DFT results

Q: What does LDA give for a (001)-oriented monoclinic ZrSnO4 surface (C2/c) (d_slab = 5.7 Å)?
A: The IP is 6.00 eV.

Task: estimate the BLYP result for a neutral Ni-on-Sn antisite in hexagonal Y6NiSn2 (P-62m) (27-atom cell, μ_i = μ_i(pure element)) (remark: doubtful: it includes the strain energy of another functional's geometry).
Answer: E_f 0.51 eV

Task: estimate the PBEsol result for a (11-20) slab of Pt2Al3 (≈8 Å thick, Al → Cu substitution at the outermost Al sites).
Answer: WF 4.78 eV

Q: What does PBEsol give for a neutral Ti vacancy (site 1 of 2) in HfZrTi2Si8 (Pmm2) (48-atom cell, from the pure elements)?
A: The E_f is 3.09 eV.

Task: estimate the HSE06 result for a (100)-oriented tetragonal Ba2TaS2Se2 surface (I4/mmm) (d_slab = 9.5 Å) (remark: doubtful).
Answer: WF 3.09 eV

Task: estimate the HSE06 result for a (11-20)-oriented rhombohedral Ti2RhC surface (R-3m) (d_slab = 8.9 Å) (remark: doubtful: it includes the strain energy of another functional's geometry).
Answer: E_surf 2.47 J/m2

Q: What does r2SCAN give for orthorhombic Mg3Hf2TiPd6 (Cmmm)?
A: The volume per atom is 16.9 Å^3/atom.

Q: What does rev-vdW-DF2 give for a neutral Ag-on-Mg antisite in MgPd2Ag (P4/mmm) (32-atom cell, from the pure elements) (remark: doubtful: it includes the strain energy of another functional's geometry)?
A: The E_f is 1.69 eV.